Simulation summary

Compound, Symmetry, System, Method, Remark, Result
unfunctionalized Cu2O(111), -, "ordered monolayer of the sulfonic acid C6H6O3S (R-SO3H → RSO3* + H*, R = phenyl, H* on a surface anion)", rev-vdW-DF2, "not checked against measurements; a non-stoichiometric surface may be more stable; a small difference, which magnifies errors; at one density or more, not every molecule is bonded to the surface; at one density or more, protons moved, so the layer isn't quite the equation's product; at one density or more, includes a rearrangement of the surface", ΔE_rxn per additional molecule for a coverage change from 3.23 to 4.84 nm⁻² (exothermic if negative) -0.7 eV
polar o-phase (Pca21) Hf0.75Zr0.25O2 containing uncompensated O vacancies at a site concentration of 4.69%, -, "zero stress, one Hf24Zr8O61 special quasirandom structure (SQS)", r²SCAN, not checked against measurements, mean static relative permittivity at constant strain 23.4; ε_∞ (mean) 5.50; static k value along the long a-axis at fixed strain 20.2; strain-clamped static dielectric constant ε_bb 25.1; clamped static relative permittivity along the polar axis c 24.9
the reaction Ru(PhEt)(chd)* → Ru(PhEt)* + chd* on Ru(0001) precovered with 5.0 O per nm², -, "1.59 nm² cell, PhEt: ethylbenzene, chd: 1,3-cyclohexadiene", harmonic transition-state theory on optB88-vdW//rev-vdW-DF2, "the same calculation in rev-vdW-DF2 missed its lab check on clean surfaces' barriers; DFT didn't follow the whole path; may be too fast, as any rise to the separated fragments isn't counted", "log10 k_f(200 °C) in s⁻¹ -24.5; log10 k_f(300 °C) in s⁻¹ -17.7; log10 k_f(400 °C) in s⁻¹ -12.9; log10(reaction probability per collision from the gas) at 300 °C, site blocking by the layer ignored -20.6"
a-SiO2 (4.1 OH/nm²), -, "reaction O-[C5H13O2Si]* + Ru(EtCp)2 → O-Ru(EtCp)* + [C5H13O2Si]EtCp (Ru(EtCp)2 = bis(ethylcyclopentadienyl)ruthenium) at a full inhibitor layer of trimethoxy(propyl)silane (bound by Si(nPr)(OMe)3 + H* → SiC5H13O2* + CH4O; 2.8 per nm²), less one molecule per cell,, lateral cell area: 1.45 nm²", optB88-vdW//r2SCAN+rVV10, "not checked against measurements; from a constrained structure, not a true saddle; one patch of a glass that a learned potential made; the slab has a lower form", "transition-state level, with the zero of energy at the separated reactants 3.97 eV; activation barrier from the adsorbed state 5.08 eV"
amorphous In-Ga-Zn oxide (In:Ga:Zn = 1:2:1), -, "Zn atom (bonded to 4 O; 3.99 Å from the defect) at an O vacancy holding one H (charge +1; as H on metal; the missing O was bonded to 3 Ga; nearest metals Ga at 1.7 Å, Ga at 2.7 Å, Zn at 3.2 Å, Ga at 3.3 Å and Zn at 3.5 Å)", HSE06 on r2SCAN geometries, such values missed their lab check; a learned potential made the glass, ⁶⁷Zn quadrupolar coupling constant C_Q 38.2 MHz
InGaZnO4, P2/m, "Li on Zn's site next to interstitial H, Ga and Zn ordered in rows, charge +1, spin 1/2, about C1 symmetry, nucleus: Ga with 5 O at 1.85 to 2.11 Å, 1.97 Å from the atom with the most spin", HSE06, -, nuclear quadrupole coupling constant (NQCC) of gallium-69 23.9 MHz; quadrupolar asymmetry parameter η_Q 0.59; net spin within the atom's Voronoi cell -0.010 electrons; l = 0 projected spin population in the atom's PAW sphere -0.004 electrons; site-projected net spin of p character (PAW sphere) -0.008 electrons; d-orbital spin population in the atom's PAW sphere -0.001 electrons
"monoclinic HfO2 (P21/c) alloyed with Ga and Ta at 12.5% and 12.5% of the metal sites, respectively", -, "zero stress, one Hf24Ga4Ta4O64 special quasirandom structure (SQS)", r2SCAN+rVV10, -, average Bader charge per Ga atom 2.03 e; average Bader charge per Hf atom 2.72 e; average Bader charge per Ta atom 3.04 e; average Bader charge per O atom -1.34 e
gas-phase H2 activation by Rh(acac) leading to the oxidative addition product RhH2(acac), -, acac: acetylacetonate, PBE0-D3(BJ)//ωB97X-D3(BJ), "the same calculation in ωB97M-V missed its lab check on transition metals' reaction enthalpies; a ground state's spin is unsure; a species has a lower, rearranged form", heat of reaction ΔH at 298 K -72.5 kJ/mol
c-In2O3, -, "K substitutional on In (KIn), In site with S6 symmetry, charge state -2, free-carrier scattering neglected, defect concentration 1 × 10²⁰ cm⁻³", HSE06 (partly with r2SCAN force constants) + T-matrix and Boltzmann transport, the same calculation in r2SCAN missed its lab check on dopants that give free carriers; the defect's scattering is probably a little low, "thermal conductivity (lattice part, 200 K) 18.3 W m-1 K-1; thermal conductivity (lattice part, 400 K) 8.52 W m-1 K-1; thermal conductivity (lattice part, 600 K) 5.86 W m-1 K-1"
IrF adsorbed on Ir(211) precovered with 16.4 B per nm², -, 1.09 nm² cell, rev-vdW-DF2, -, shortest Ir–B bond length between adsorbate and surface 2.02 Å; shortest iridium-iridium bond from adsorbate to surface 2.76 Å; d_Ir–F of the adsorbed species 1.90 Å
F on O's site in amorphous In-Ga oxide (In:Ga = 3:1), -, "at an O site originally bonded to Ga at 1.84 Å, Ga at 1.88 Å, In at 2.18 Å", HISS, a learned potential made the glass; not checked against measurements; one site in one model, "incorporation energy of ½F2 into the O vacancy (initial charge 0, final charge +1, Fermi energy at the CBM, negative if exothermic) -4.59 eV; incorporation energy of ½F2 into the O vacancy (initial charge +2, final charge +1, Fermi energy at the CBM, negative if exothermic) -4.94 eV"
the reaction CH3N(C)CH2CO* → CH3N(C)CH2* + CO* on Ni(111), -, -, rev-vdW-DF2, this method missed its lab check, transition-state energy relative to the adsorbed reactant 0.68 eV
ordered Ge0.25Si0.75, P-4m2, "Al interstitial (Al_i), ordered phase of the alloy", DD-RSH-CAM + a hydrogenic model with r2SCAN's band mass, a lower state may be missing; this method missed its lab check, charge-state transition level (1+/0) referenced to the VBM 0.87 eV; charge-state transition level (1+/0) under the CBM 0.03 eV
a free-standing (100) film of 6 cation layers cut from monoclinic (P21/c) ZrO2, -, with 1 × (O added as a peroxide) on each face per 28 Å² cell, r2SCAN+rVV10, not checked against measurements; the k-mesh can miss a band edge, ionisation energy (mean of both faces) 7.30 eV; E_vac − E_CBM averaged over both faces 3.67 eV; computed band-gap energy (counting any surface states) 3.6 eV
the gas-phase dissociative electron attachment e⁻ + SiHCl2I → SiCl2I + H⁻, -, -, B2GP-PLYP-D3(BJ)//ωB97X-D3(BJ), not checked against measurements, thermochemical reaction threshold ΔE(0 K) 3.15 eV
HfO2/SiO2/(110) Si heterostructure, -, "Si atom (bonded to 4 O at 1.58 to 1.81 Å; 3.3 Å from the defect's centre; 1.3 Å into the amorphous SiO2 from the Si/SiO2 interface at the channel's upper face) at a Si dangling bond (backed by three Si, a centre of the Pb family) (charge +1; 0.5 Å into the Si from the Si/SiO2 interface at the channel's upper face) in a stack", HSE06, one small model of the interface, Si IAO charge (ground state) 1.77 e
isolated system of one neutral boron atom and one neutral bromine atom, -, "lowest electronic state found, unrestricted calculation", scalar-relativistic r2SCAN, -, ⟨S^2⟩ at 0.9 Å separation 0.00; ⟨S^2⟩ at 1 Å separation 0.00; ⟨S^2⟩ at 1.1 Å separation 0.00; ⟨S^2⟩ at 1.2 Å separation 0.00; ⟨S^2⟩ at 1.3 Å separation 0.00; ⟨S^2⟩ at 1.4 Å separation 0.00
isolated system of one neutral fluorine atom and one neutral antimony atom, -, "lowest electronic state found, unrestricted calculation", scalar-relativistic Hartree-Fock, unlike r2SCAN's, number of unpaired electrons (n_α − n_β) at r = 0.4 Å 2; number of unpaired electrons (n_α − n_β) at r = 0.45 Å 2; number of unpaired electrons (n_α − n_β) at r = 0.5 Å 2
monoclinic HfO2, P21/c, "Fe on Hf's site, charge -2, spin 2, about C1 symmetry", DD-PBE0 on HSE06 geometries, -, net unpaired spin on all iron atoms combined 3.73 electrons; net unpaired spin on all hafnium atoms combined 0.02 electrons; net unpaired spin on all oxygen atoms combined 0.25 electrons
gaseous Sb(vinyl)Cl2, -, name: dichloro(vinyl)antimony, ωB97M-V//ωB97X-D3(BJ), -, energy of the relaxed cation relative to the cation at the neutral geometry -0.44 eV; energy change of the anion on relaxation from the neutral geometry -1.60 eV
C migration (inward) at CoSi2(111) (Si termination), -, "θ_C = 2.0 atoms/nm², lowest surface minimum → lowest subsurface minimum ≤ 2.58 Å deep", RPBE on rescaled rev-vdW-DF2 geometries, not checked against measurements; the thin clean slab is slightly more stable with its upper planes slid, overall classical barrier height (ZPE excluded) 0.06 eV
Zr on W's site in amorphous W2N, -, mean over sites, r²SCAN, not checked against measurements; a learned potential made the glass; some hops differ from the host atom's; sites were chosen for an easy hop of the host's atom, "E_b(solute–V_W), neighbouring pair, positive for attraction 0.56 eV"
the reaction CH2C* + O* → CHC* + OH* on W(110), -, -, harmonic transition-state theory on optB88-vdW//rev-vdW-DF2, "the same calculation in rev-vdW-DF2 missed its lab check on barriers; a lower path, on which other bonds change too, may exist", "base-10 logarithm of the per-site forward rate constant in s⁻¹ at 200 °C and unit coverages -2.5; base-10 logarithm of the per-site forward rate constant in s⁻¹ at 300 °C and unit coverages 0.2; base-10 logarithm of the per-site forward rate constant in s⁻¹ at 400 °C and unit coverages 2.1; log10 k_b (s⁻¹ per site, unit coverages) at 300 °C 2.3"
IrSi (iridium silicide), Pnma, "interstitial H diffusion, without tunneling correction, parallel to [010] (fastest direction), H2 pressure of 1 bar, dilute-solution approximation, ignoring compound precipitation", r2SCAN+rVV10 + harmonic transition-state theory on rescaled r2SCAN geometries and vibrations, not checked against measurements, log₁₀ of the permeability Φ (atoms m⁻¹ s⁻¹) at 100 °C 5.6; log₁₀ of the permeability Φ (atoms m⁻¹ s⁻¹) at 400 °C 11.7; log₁₀ of the permeability Φ (atoms m⁻¹ s⁻¹) at 800 °C 14.5
anatase-phase TiO2 with 1 Ti replaced by Mg and 2 O replaced by F in a cell of 16 formula units, -, "most favorable arrangement found, no external stress", GGA-PBEsol, the same calculation in r2SCAN+rVV10 missed its lab check; these methods wrongly put other TiO2 phases below rutile, total-energy difference (this phase minus rutile) -36.1 meV per formula unit
H interstitial in amorphous Ga-Zn-O (Ga:Zn = 2:1), -, model 6 (168 atoms/cell), r²SCAN, a learned potential made the glass; not checked against measurements, "average relative energy across all O sites, with the most stable configuration found as zero, charge +1 0.83 eV; std. dev. of E over all O sites, charge state +1 0.35 eV"
amorphous In-Ga-Zn oxide (In:Ga:Zn = 2:1:3), -, "O atom (bonded to 2 In and 1 Zn; 3.17 Å from the defect) at an O vacancy (charge +2; the missing O was bonded to 2 In and 2 Zn; nearest metals Zn at 2.5 Å, Zn at 2.5 Å, In at 2.5 Å, In at 3.0 Å and Zn at 3.1 Å)", r²SCAN, "not checked against measurements; a learned potential made the glass; without the cell's charged background, about 0.2 eV higher per unit of positive charge; with the core hole its sign may differ", O 1s XPS binding energy shift (initial-state approximation) referenced to the mean of all O sites in the defect-free film -0.29 eV; defect-induced initial-state shift in the O 1s binding energy of the same atom -0.12 eV
isolated system of one neutral calcium atom and one neutral silver atom, -, "lowest state found, impact parameter b = 0, vs. E_cm", scalar-relativistic PBE0, not checked against measurements, internuclear separation at closest approach for E = 1000 eV 0.592 Å; internuclear separation at closest approach for E = 3000 eV 0.4031 Å
the gas-phase dissociation Se(NH2)(NEtMe) → Se(NH2) + NEtMe, -, -, PBE0-D3(BJ)//ωB97X-D3(BJ), not checked against measurements, "bond strength (BDE, 0 K) 1.83 eV"
the reaction Al(Me-amd)(C2H5)* → Al(Me-amd)* + C2H5* on Al/Ni-terminated NiAl(110), -, "Me-amd: N,N'-dimethylacetamidinate", rev-vdW-DF2, this method missed its lab check, transition-state energy relative to the adsorbed reactant 0.85 eV
the aqueous cleavage of the Si-N bond of Si(NH2)(OH)2-NHSiH3 (a cluster model of silicon nitride) by acid hydrolysis with H3O⁺, -, "3 further explicit waters, etchant at 1 mol/L, associative path", r2SCAN-D4/SMD//B3LYP-D4, "this method missed its lab check; in ωB97M-V/SMD it lies below a neighboring minimum, so is no barrier from that side", free energy of the hydrogen-transfer transition state TS2 with respect to the isolated reactants at 25 °C -14.7 kJ/mol
"HBr on GaN(0001), top Ga atoms three-quarters NH2-terminated and one-quarter NH3-terminated", -, "coverage 0.95 per nm², reacted: split into Br (unbound) and H (on N), 1 Br-H bond opened", ωB97M-V//r2SCAN+rVV10, not checked against measurements; the slab has an unscreened polarization field, "reaction energy for chemisorption from the gas, with reaction at the surface (negative = exothermic) -1.20 eV"